| Formula | Space group | Functional | d_min(Pt–first shell) [Å] | d_max from Pt to its first coordination shell [Å] |
|---|---|---|---|---|
| HfTaPt10 | C2/m, monoclinic | DFT (r2SCAN) | 2.709 | 2.925 |